Simulation summary

Calculations on the (010) surface of Nb₃AsP₂ in Fdd2 (10.7 Å thick) with BEEF-vdW yield a workfunction of 4.15 eV.
Calculations on the (100) surface of NiZr₄S₈ in C2/m (12.5 Å thick) with GGA-PBEsol yield a workfunction of 3.93 eV.
Calculations on the (110) surface of Mo₃WNb in I4mm (4.5 Å thick) with HSE yield a workfunction of 4.47 eV.
With r²SCAN+rVV10, we obtain for the (10-10) surface of AgMnSe2 in P-3m1 (6.5 Å film) a workfunction of 5.58 eV.